First-principles data

r2SCAN predicts that Pt1 S2 Zn1 (P42/mmc) has a calculated band gap Eg of 0.78 eV. HSE06 predicts that B1 F1 O4 S1 (P3) has a calculated band gap Eg of 9.07 eV. HSE06 gives 4H-SiC (P63mc) a calculated band gap Eg of 3.14 eV. Measurements on SiC (P63mc) find a band gap of 3.26 eV (4H, below 5 K). r2SCAN predicts that Al3 Be1 Sc2 (P63/mmc) has a calculated band gap Eg of 0.00 eV. HSE06 predicts that CuPt-ordered GaAs0.5P0.5 (R3m) has a calculated band gap Eg of 1.86 eV. Experimentally, GaAs0.5P0.5 (alloy, F-43m) has a band gap of 2.05 eV. r2SCAN predicts that LiCuCr4Te8 (F-43m) has a calculated band gap Eg of 0.00 eV. HSE06 gives Ge2 Si1 (Cmcm) a calculated band gap Eg of 0.68 eV. HSE06 gives Ga2 Ge1 S1 (I-42d) a calculated band gap Eg of 1.47 eV.